Relaxed structures from a DFT study of the reaction O-In(acac)2* + H2O → O-In(OH)(acac)* + Hacac (co-reactant's ligand exchange; following O-H* + In(acac)3 → O-In(acac)2* + Hacac; the grafted In is bonded to one O and one OH of the surface) on hydroxylated bixbyite In2O3(111), with 3.4 bridging OH per nm²

They can include metastable forms and reference structures, such as a clean host or a free molecule. Learned potentials proposed many of the starting structures, and made any amorphous part.

A slab (C5H19In49O81), relaxed in r2SCAN+rVV10 with the first 49 atoms held:
154
Lattice="14.3236 0 0 -7.1618 12.4046 0 0 0 27.5" pbc="T T F"
H 4.276 0.312 6.001
H 11.913 3.546 6
H 5.291 8.563 6
H 0.086 6.326 6.257
H -1.729 9.163 6.256
H 1.632 9.319 6.257
O 4.125 0.157 6.938
O 12.12 3.493 6.937
O 5.232 8.755 6.94
O -0.043 6.332 7.211
O 1.694 9.202 7.21
O -1.659 9.272 7.21
O 3.449 5.996 7.621
O -3.697 6.417 7.621
O 0.241 12.394 7.621
O 8.838 3.029 7.812
O 5.363 3.233 7.812
O 7.277 6.14 7.812
O 10.528 0.131 7.859
O 2.008 3.218 7.858
O 8.942 9.053 7.859
In -1.904 5.331 8.169
In 3.492 8.091 8.17
In -1.595 11.385 8.169
In 3.666 1.933 8.328
In 7.031 1.986 8.265
In 10.812 2.209 8.328
In 9.084 5.096 8.264
In 5.364 5.319 8.264
In 7 8.26 8.328
In -0.003 8.269 8.389
In 1.7 5.216 8.525
In -3.497 8.32 8.525
In 1.79 11.269 8.525
In 0.347 2.245 8.673
In -5.394 10.978 8.673
In 5.04 11.583 8.672
O 1.87 0.644 8.817
O 12.826 1.298 8.816
O 6.782 10.46 8.818
O -0.257 4.351 9.133
O 3.517 10.007 9.134
O -3.268 10.448 9.133
O 5.279 0.783 9.196
O 11.002 4.181 9.196
O 5.197 7.437 9.195
O -1.653 7.294 9.305
O 1.667 7.327 9.305
O -0.021 10.185 9.306
O 7.324 2.223 10.341
O 5.443 4.94 10.33
O 8.722 5.185 10.34
O 10.538 1.833 10.549
O 3.477 2.352 10.521
O 7.448 8.2 10.519
O 1.944 4.889 10.684
O -3.901 8.278 10.694
O 1.956 11.653 10.712
O 0.302 2.028 10.837
O -5.547 11.141 10.83
O 5.258 11.645 10.84
In 12.547 1.357 11.142
In 2.058 0.87 11.164
In 5.389 1.309 11.188
In 10.501 4.031 11.213
In 5.562 7.075 11.212
In 6.892 10.175 11.155
In 0.004 4.147 11.307
In -3.578 10.339 11.315
In 3.576 10.337 11.321
In 7.155 4.116 11.364
In 0.266 10.483 11.439
In 8.77 1.182 11.544
In 3.808 4.225 11.472
In 1.781 6.93 11.45
In 8.904 6.978 11.463
In -2.06 7.391 11.459
O -0.288 6.264 11.767
O 1.862 9.035 11.779
O -1.59 9.544 11.788
O -1.921 3.402 11.927
O 5.184 9.043 11.961
O -3.258 12.39 11.957
O 6.859 0.056 12.092
O 10.835 5.918 12.129
O 3.757 6.43 12.132
O 5.589 3.043 12.388
O 8.879 3.253 12.392
O 6.992 6.015 12.373
O 12.664 0.961 13.247
O 7.26 10.445 13.239
O 1.648 0.98 13.292
O 0.285 3.978 13.471
O 3.3 4.077 13.475
O 9.025 7.471 13.463
O -3.874 10.189 13.479
O 3.551 10.674 13.493
O 9.058 0.725 13.669
O 1.488 7.001 13.804
O -1.859 7.625 13.781
In 2.1 9.091 13.946
O 0.365 10.262 13.917
In -0.341 6.043 13.953
In -1.785 9.68 13.968
In -1.646 3.073 14.104
In 5.384 9.459 14.136
In -3.741 12.339 14.127
In 7.113 0.083 14.212
In 7.168 12.376 14.172
In 3.487 6.069 14.328
In 10.654 6.334 14.324
In 10.978 0.195 14.417
In 7.271 6.295 14.445
In 8.75 9.293 14.449
In 1.854 2.928 14.499
In 8.935 2.962 14.476
In 5.172 3.197 14.456
O -1.993 5.076 14.774
O 3.786 8.158 14.781
O -1.856 11.613 14.794
O 6.996 2.141 14.889
O 10.885 2.341 14.917
O 8.935 5.048 14.896
O 5.449 5.255 14.902
O 3.648 1.842 15.047
O 6.919 8.292 15.038
O 5.604 11.365 15.245
O -0.015 1.944 15.344
O -5.479 11.385 15.389
O 2.166 4.802 15.695
O -4.07 8.117 15.672
H -0.286 1.787 16.288
H -5.605 11.474 16.344
O 10.578 0.031 16.571
H -4.172 7.97 16.616
H 2.24 4.804 16.653
H 10.496 0.969 16.793
H 3.706 7.569 17.14
In 5.316 11.716 17.259
O 13.276 1.145 17.711
H -4.886 9.628 17.835
O 4.408 9.974 18.01
O 7.183 10.828 17.985
C 4.047 7.67 18.178
C 4.976 8.841 18.197
C 7.351 9.597 18.292
H -0.383 1.052 18.4
C 6.346 8.633 18.383
H 4.528 6.746 18.492
H 6.66 7.615 18.568
H 8.9 8.126 18.649
C 8.771 9.206 18.589
H 3.173 7.88 18.795
H -5.262 9.645 19.547

A slab (C5H19In49O81), relaxed in r2SCAN+rVV10 with the first 49 atoms held:
154
Lattice="14.3236 0 0 -7.1618 12.4046 0 0 0 27.5" pbc="T T F"
H 4.276 0.312 6.001
H 11.913 3.546 6
H 5.291 8.563 6
H 0.086 6.326 6.257
H -1.729 9.163 6.256
H 1.632 9.319 6.257
O 4.125 0.157 6.938
O 12.12 3.493 6.937
O 5.232 8.755 6.94
O -0.043 6.332 7.211
O 1.694 9.202 7.21
O -1.659 9.272 7.21
O 3.449 5.996 7.621
O -3.697 6.417 7.621
O 0.241 12.394 7.621
O 8.838 3.029 7.812
O 5.363 3.233 7.812
O 7.277 6.14 7.812
O 10.528 0.131 7.859
O 2.008 3.218 7.858
O 8.942 9.053 7.859
In -1.904 5.331 8.169
In 3.492 8.091 8.17
In -1.595 11.385 8.169
In 3.666 1.933 8.328
In 7.031 1.986 8.265
In 10.812 2.209 8.328
In 9.084 5.096 8.264
In 5.364 5.319 8.264
In 7 8.26 8.328
In -0.003 8.269 8.389
In 1.7 5.216 8.525
In -3.497 8.32 8.525
In 1.79 11.269 8.525
In 0.347 2.245 8.673
In -5.394 10.978 8.673
In 5.04 11.583 8.672
O 1.87 0.644 8.817
O 12.826 1.298 8.816
O 6.782 10.46 8.818
O -0.257 4.351 9.133
O 3.517 10.007 9.134
O -3.268 10.448 9.133
O 5.279 0.783 9.196
O 11.002 4.181 9.196
O 5.197 7.437 9.195
O -1.653 7.294 9.305
O 1.667 7.327 9.305
O -0.021 10.185 9.306
O 7.325 2.224 10.34
O 5.447 4.941 10.329
O 8.724 5.187 10.34
O 10.54 1.834 10.548
O 3.479 2.352 10.52
O 7.447 8.204 10.523
O 1.941 4.887 10.684
O -3.901 8.278 10.693
O 1.959 11.65 10.712
O 0.301 2.031 10.834
O -5.551 11.139 10.832
O 5.26 11.645 10.843
In 12.549 1.359 11.139
In 2.058 0.87 11.16
In 5.39 1.309 11.187
In 10.502 4.035 11.212
In 5.563 7.082 11.215
In 6.891 10.176 11.174
In 0.002 4.146 11.307
In -3.581 10.337 11.316
In 3.581 10.331 11.324
In 7.158 4.117 11.361
In 1.778 6.928 11.45
In 0.266 10.482 11.437
In 8.772 1.182 11.536
In 3.811 4.227 11.465
In 8.905 6.98 11.464
In -2.062 7.391 11.458
O -0.293 6.262 11.767
O 1.859 9.033 11.775
O -1.591 9.542 11.789
O -1.923 3.406 11.929
O 5.189 9.044 11.98
O -3.256 12.387 11.952
O 6.86 0.056 12.088
O 10.836 5.92 12.131
O 3.756 6.429 12.123
O 5.596 3.041 12.388
O 8.883 3.254 12.391
O 6.995 6.015 12.369
O 12.673 0.979 13.245
O 1.651 0.986 13.28
O 7.255 10.449 13.266
O 0.28 3.974 13.477
O 3.306 4.078 13.467
O 9.032 7.471 13.465
O -3.879 10.189 13.48
O 3.545 10.672 13.491
O 9.058 0.733 13.66
O 1.482 6.995 13.798
O -1.863 7.625 13.789
In 2.096 9.089 13.939
O 0.363 10.262 13.915
In -0.347 6.041 13.951
In -1.789 9.681 13.968
In -1.65 3.072 14.108
In -3.742 12.343 14.119
In 7.114 0.082 14.205
In 5.377 9.463 14.185
In 7.169 12.386 14.183
In 3.49 6.068 14.317
In 10.654 6.339 14.329
In 10.978 0.196 14.397
In 7.28 6.291 14.438
In 1.864 2.929 14.489
In 8.944 2.957 14.473
In 5.18 3.197 14.454
In 8.751 9.293 14.461
O -1.996 5.073 14.782
O 3.773 8.149 14.763
O -1.856 11.616 14.789
O 7.005 2.137 14.897
O 10.892 2.32 14.946
O 8.943 5.042 14.894
O 5.456 5.253 14.903
O 3.657 1.844 15.043
O 6.926 8.28 15.038
O 5.571 11.413 15.245
O 0.017 1.952 15.348
O -5.472 11.419 15.385
O 2.182 4.806 15.697
O -4.083 8.13 15.682
H -0.102 1.66 16.283
H -5.569 11.626 16.325
O 3.281 12.272 16.525
H 2.324 4.781 16.648
H -4.182 8.017 16.631
H 10.162 0.725 16.864
H 3.661 7.24 17.169
H 5.38 7.005 17.323
O 5.091 9.517 17.34
In 5.16 11.628 17.277
O 13.948 0.449 17.568
C 4.493 7.32 17.875
C 4.617 8.763 18.25
H -0.29 0.718 18.487
H 4.314 6.675 18.733
O 4.618 11.544 19.347
C 4.2 9.198 19.518
C 4.219 10.513 19.99
H 3.828 8.441 20.194
H 2.835 11.419 21.32
C 3.73 10.797 21.381
H 3.5 9.892 21.939
H 4.484 11.378 21.915

A slab (C5H19In49O81), relaxed in r2SCAN+rVV10 with the first 49 atoms held:
154
Lattice="14.3236 0 0 -7.1618 12.4046 0 0 0 27.5" pbc="T T F"
H 4.276 0.312 6.001
H 11.913 3.546 6
H 5.291 8.563 6
H 0.086 6.326 6.257
H -1.729 9.163 6.256
H 1.632 9.319 6.257
O 4.125 0.157 6.938
O 12.12 3.493 6.937
O 5.232 8.755 6.94
O -0.043 6.332 7.211
O 1.694 9.202 7.21
O -1.659 9.272 7.21
O 3.449 5.996 7.622
O -3.696 6.416 7.621
O 0.241 12.394 7.621
O 8.838 3.029 7.812
O 5.363 3.233 7.812
O 7.277 6.14 7.812
O 10.528 0.13 7.859
O 2.008 3.218 7.858
O 8.942 9.052 7.859
In -1.904 5.331 8.169
In 3.492 8.091 8.17
In -1.595 11.385 8.169
In 3.666 1.933 8.328
In 7.031 1.986 8.265
In 10.812 2.209 8.328
In 9.084 5.096 8.264
In 5.364 5.319 8.264
In 7 8.26 8.328
In -0.003 8.269 8.389
In 1.7 5.216 8.525
In -3.497 8.32 8.525
In 1.79 11.269 8.525
In 0.347 2.245 8.673
In -5.394 10.978 8.673
In 5.04 11.583 8.672
O 1.87 0.644 8.817
O 12.826 1.298 8.816
O 6.782 10.46 8.818
O -0.257 4.351 9.133
O 3.517 10.007 9.134
O -3.268 10.448 9.133
O 5.279 0.783 9.196
O 11.002 4.181 9.196
O 5.198 7.437 9.195
O -1.653 7.294 9.305
O 1.667 7.327 9.305
O -0.021 10.185 9.306
O 7.322 2.226 10.34
O 5.444 4.943 10.33
O 8.724 5.188 10.34
O 3.475 2.353 10.522
O 7.45 8.202 10.522
O 10.538 1.833 10.55
O 1.944 4.888 10.685
O -3.9 8.277 10.695
O 1.953 11.654 10.709
O 0.301 2.029 10.837
O -5.548 11.141 10.829
O 5.258 11.645 10.84
In 12.547 1.356 11.145
In 2.055 0.87 11.169
In 5.388 1.312 11.187
In 10.501 4.031 11.213
In 5.564 7.075 11.211
In 6.893 10.178 11.158
In 0.005 4.146 11.308
In -3.578 10.34 11.311
In 3.574 10.336 11.317
In 7.156 4.12 11.363
In 0.265 10.484 11.439
In 8.768 1.183 11.541
In 3.809 4.226 11.474
In 1.782 6.929 11.451
In 8.907 6.979 11.469
In -2.058 7.389 11.46
O -0.285 6.259 11.769
O 1.858 9.033 11.777
O -1.591 9.543 11.786
O -1.92 3.402 11.928
O 5.185 9.043 11.959
O -3.26 12.394 11.955
O 6.855 0.057 12.09
O 10.837 5.917 12.131
O 3.759 6.43 12.132
O 5.589 3.046 12.386
O 8.877 3.256 12.389
O 6.997 6.019 12.374
O 7.26 10.448 13.244
O 1.64 0.973 13.3
O 12.668 0.962 13.252
O 0.283 3.968 13.478
O 3.298 4.078 13.477
O 9.035 7.47 13.473
O -3.876 10.194 13.468
O 3.538 10.675 13.479
O 9.052 0.731 13.661
O 1.491 7.001 13.808
O -1.85 7.621 13.778
In 2.098 9.094 13.944
O 0.361 10.262 13.914
In -0.334 6.04 13.956
In -1.791 9.676 13.966
In -1.646 3.072 14.107
In 5.383 9.451 14.13
In -3.741 12.34 14.121
In 7.111 0.082 14.211
In 7.157 12.371 14.197
In 3.491 6.072 14.331
In 10.661 6.33 14.329
In 10.971 0.196 14.401
In 7.275 6.293 14.447
In 8.753 9.299 14.445
In 1.855 2.924 14.502
In 8.93 2.962 14.474
In 5.172 3.198 14.455
O -1.985 5.077 14.784
O 3.785 8.161 14.778
O -1.859 11.61 14.792
O 6.992 2.14 14.887
O 10.884 2.35 14.907
O 8.938 5.048 14.897
O 5.452 5.255 14.9
O 3.649 1.84 15.047
O 6.927 8.29 15.04
O 5.571 11.344 15.236
O -0.016 1.93 15.364
O -5.478 11.379 15.391
O 2.165 4.805 15.695
O -4.057 8.131 15.653
H -0.261 1.73 16.303
H -5.554 11.455 16.351
O 10.537 0.078 16.54
H -3.935 8.136 16.606
H 10.539 1.026 16.737
H 2.248 4.81 16.653
H 2.793 7.697 17.108
H 8.314 7.949 17.34
In 5.179 11.574 17.257
O 13.331 0.902 17.723
O 3.933 10.003 17.911
O 6.819 10.344 17.972
C 3.146 7.809 18.139
C 4.282 8.785 18.108
C 6.757 9.085 18.183
C 5.586 8.323 18.267
C 8.07 8.374 18.319
H 5.712 7.259 18.42
H -0.387 0.786 18.46
H 3.447 6.834 18.519
H 8.852 9.076 18.607
H 2.325 8.213 18.732
H 8.017 7.553 19.033

A slab (C5H19In49O81), relaxed in r2SCAN+rVV10 with the first 49 atoms held:
154
Lattice="14.3236 0 0 -7.1618 12.4046 0 0 0 27.5" pbc="T T F"
H 4.276 0.312 6.001
H 11.913 3.546 6
H 5.291 8.563 6
H 0.086 6.326 6.257
H -1.729 9.163 6.256
H 1.632 9.319 6.257
O 4.125 0.157 6.938
O 12.12 3.493 6.937
O 5.232 8.755 6.94
O -0.043 6.332 7.211
O 1.694 9.202 7.21
O -1.659 9.272 7.21
O 3.449 5.996 7.622
O -3.696 6.416 7.621
O 0.241 12.394 7.621
O 8.838 3.029 7.812
O 5.363 3.233 7.812
O 7.277 6.14 7.812
O 10.528 0.13 7.859
O 2.008 3.218 7.858
O 8.942 9.052 7.859
In -1.904 5.331 8.169
In 3.492 8.091 8.17
In -1.595 11.385 8.169
In 3.666 1.933 8.328
In 7.031 1.986 8.265
In 10.812 2.209 8.328
In 9.084 5.096 8.264
In 5.364 5.319 8.264
In 7 8.26 8.328
In -0.003 8.269 8.389
In 1.7 5.216 8.525
In -3.497 8.32 8.525
In 1.79 11.269 8.525
In 0.347 2.245 8.673
In -5.394 10.978 8.673
In 5.04 11.583 8.672
O 1.87 0.644 8.817
O 12.826 1.298 8.816
O 6.782 10.46 8.818
O -0.257 4.351 9.133
O 3.517 10.007 9.134
O -3.268 10.448 9.133
O 5.279 0.783 9.196
O 11.002 4.181 9.196
O 5.198 7.437 9.195
O -1.653 7.294 9.305
O 1.667 7.327 9.305
O -0.021 10.185 9.306
O 7.327 2.223 10.341
O 5.448 4.94 10.33
O 8.726 5.187 10.342
O 10.539 1.834 10.55
O 3.478 2.353 10.522
O 7.451 8.197 10.518
O 1.945 4.891 10.683
O -3.901 8.278 10.696
O 1.954 11.652 10.711
O 0.302 2.03 10.837
O -5.55 11.141 10.831
O 5.257 11.646 10.838
In 12.549 1.354 11.14
In 2.059 0.87 11.167
In 5.386 1.307 11.19
In 10.498 4.035 11.211
In 5.566 7.072 11.211
In 6.888 10.172 11.151
In 0.006 4.151 11.302
In -3.582 10.34 11.321
In 3.575 10.333 11.316
In 7.16 4.115 11.365
In 0.264 10.48 11.439
In 8.772 1.18 11.542
In 3.812 4.228 11.468
In 1.782 6.932 11.454
In 8.904 6.981 11.473
In -2.063 7.391 11.459
O -0.291 6.266 11.766
O 1.858 9.036 11.78
O -1.592 9.541 11.793
O -1.922 3.404 11.92
O 5.179 9.038 11.947
O -3.261 12.391 11.966
O 6.86 0.055 12.09
O 10.835 5.918 12.137
O 3.758 6.43 12.128
O 5.597 3.039 12.388
O 8.886 3.25 12.396
O 6.998 6.013 12.375
O 7.234 10.437 13.234
O 1.645 0.987 13.296
O 12.673 0.967 13.251
O 0.285 3.985 13.464
O 3.31 4.085 13.469
O 9.026 7.477 13.475
O -3.877 10.187 13.482
O 3.559 10.675 13.479
O 9.06 0.729 13.673
O 1.486 7.001 13.803
O -1.861 7.621 13.794
In 2.102 9.097 13.948
O 0.363 10.263 13.918
In -0.344 6.043 13.951
In -1.792 9.68 13.972
In -1.65 3.066 14.078
In 5.38 9.459 14.128
In -3.755 12.331 14.149
In 7.108 0.08 14.206
In 7.178 12.36 14.169
In 3.494 6.078 14.332
In 10.652 6.344 14.333
In 10.975 0.184 14.425
In 1.869 2.938 14.482
In 8.944 2.951 14.478
In 5.181 3.195 14.453
In 7.275 6.294 14.451
In 8.742 9.301 14.481
O -1.996 5.063 14.785
O 3.786 8.163 14.766
O -1.858 11.612 14.799
O 7.003 2.133 14.901
O 8.945 5.039 14.904
O 5.455 5.249 14.897
O 3.654 1.845 15.042
O 10.898 2.317 14.957
O 6.906 8.287 15.03
O 0.006 1.973 15.335
O 5.59 11.405 15.255
O -5.508 11.372 15.378
O 2.165 4.808 15.697
O -4.082 8.121 15.687
H -0.267 1.966 16.27
H -5.807 11.397 16.318
O 3.346 12.048 16.503
H 2.347 4.771 16.64
H -4.178 8.024 16.638
H 11.463 3.789 16.932
H 10.016 0.319 16.984
In 5.368 11.806 17.274
O 12.79 1.523 17.598
O 7.285 11.204 17.655
C 11.891 3.669 17.935
H -1.415 4.062 17.882
C 11.926 2.21 18.245
H 7.531 11.314 18.578
H 11.305 4.241 18.651
C 11.041 1.678 19.198
O 4.535 11.781 19.243
C 11.013 0.361 19.683
H 10.377 2.381 19.68
H 2.229 11.687 20.522
C 10.116 0.033 20.841
H 9.592 0.903 21.229
H 3.551 11.984 21.633
